{"formula": "Bi2O2BrI", "case": "atomically thin sheet", "xc": "GGA-PBEsol", "remark": "doubtful", "ionisation energy [eV]": 6.44}
{"formula": "Pb5Se2Te3(100) surface", "sg": "I4/mmm", "case": "d_slab = 4.5 Å", "xc": "r²SCAN", "ionisation energy [eV]": 4.91}
{"formula": "Cs5F4Cl", "sg": "C2/m", "case": "(110) surface, 8.1 Å film", "xc": "DFT-LDA", "ionisation energy [eV]": 5.26}
{"formula": "Cs2SeCl6", "sg": "Fm-3m", "case": "(110) surface, 3.6 Å film", "xc": "optB88-vdW", "ionisation energy [eV]": 6.51}
{"formula": "RbMgAgTe2", "case": "(100) slab, thickness ≈ 9 Å", "xc": "GGA-PBEsol", "ionisation energy [eV]": 4.26}
{"formula": "YCuO3(010) surface", "sg": "Pbcm", "case": "d_slab = 12.1 Å", "xc": "r²SCAN", "ionisation energy [eV]": 5.62}
{"formula": "CsRbSb2S4(100) surface", "sg": "C2", "case": "d_slab = 11.8 Å", "xc": "HSEsol", "ionisation energy [eV]": 5.09}
{"formula": "Cd2SSe", "sg": "P3m1", "case": "(11-20) surface, 8.4 Å film", "xc": "GGA-PBEsol", "ionisation energy [eV]": 5.97}
{"formula": "Mg2HgZn2Te5(100) surface", "sg": "Imm2", "case": "d_slab = 4.4 Å", "xc": "r²SCAN", "ionisation energy [eV]": 5.72}
{"formula": "K2PuCl6(001) surface", "sg": "C2/m", "case": "d_slab = 12.0 Å", "xc": "r²SCAN", "remark": "doubtful: the cells may differ in a second way, such as a distortion that only some of them made, so their differences needn't come from the stated change", "ionisation energy [eV]": 6.55}
{"formula": "CaAl2Te4", "sg": "I422", "case": "(100) surface, 16.0 Å film", "xc": "GGA-PBEsol", "ionisation energy [eV]": 5.50}
{"formula": "LaYCu2O4(11-20) surface", "sg": "P-3m1", "case": "d_slab = 5.5 Å", "xc": "GGA-PBEsol", "ionisation energy [eV]": 3.47}
{"formula": "InGa5Te3Se3", "case": "sheet", "xc": "DFT-LDA", "remark": "doubtful", "ionisation energy [eV]": 5.32}
{"formula": "GaAl2B2N5(010) surface", "sg": "Imm2", "case": "d_slab = 7.1 Å", "xc": "GGA-PBEsol", "ionisation energy [eV]": 4.17}
{"formula": "HgTlCl", "case": "(100) film, about 9 Å thick (on the ordered crystal's own axes), with I for the outermost Cl", "xc": "HISS", "ionisation energy [eV]": 5.32}
{"formula": "NaCdPS4", "sg": "I-4", "case": "(100) surface, 12.8 Å film", "xc": "r²SCAN", "ionisation energy [eV]": 6.30}